DFT results

CoGaGe (Pnma) (-2.25% biaxial strain in the (001) plane, other dimensions held) was studied in r2SCAN, where its density of states within about 0.4 eV of the Fermi level equals 0.532 states/eV per atom, its energy relative to the unstrained cell equals 13.50 meV/atom and its mean in-plane stress, positive in tension equals -7.273 GPa.
MnCu4Al5 (P4/mmm) (-1.5% biaxial strain in the (100) plane) was studied in PBEsol+DMFT, where its calculated band gap equals 0.00 eV.
Ta2Au3 (I4/mmm) (-1% uniaxial strain along [100]) was studied in PET-OMAD-S (machine-learned potential), where its energy relative to the unstrained cell equals 0.645 meV/atom and its uniaxial stress, positive in tension equals -1.177 GPa.
Within r2SCAN, KYHfTiO6 (F-43m) (at 8 GPa) is found to have a calculated band gap of 2.84 eV.